Calculated properties

At the TM level, Zr substituting for Sc (4-fold site) in Sc8CS4 [R-3m] (3.12% Zr) shows a density of electronic states g(E) within roughly 0.4 eV on either side of the Fermi level of 0.568 states/eV per atom.
According to HSE06, a (11-20)-oriented film of KYbS2 (approximately 8 Å thick, with Cs on the outermost K sites) (remark: 4f levels left out) has an E_vac − E_VBM of 4.75 eV.
As measured, bulk Cr (bcc, Im-3m) has a band gap of 0 eV (a metal, no gap). According to r2SCAN, delta-Cr(001) surface (10.7-Å-thick slab) has a calculated band gap of 0.00 eV.
At the mBEEF level, Ag substituting for Mg (site 2 of 3) in Mg7Sb [P-6m2] (1 in 42) (remark: doubtful) shows a density of electronic states g(E) within roughly 0.4 eV on either side of the Fermi level of 0.356 states/eV per atom.